Computed values

compound, space group, theory, result
As4S4 (021) surface, C2/c, r²SCAN, surface energy 0.06 J/m²
SnTi2PbO6, P4mm, r²SCAN, calculated band gap 1.16 eV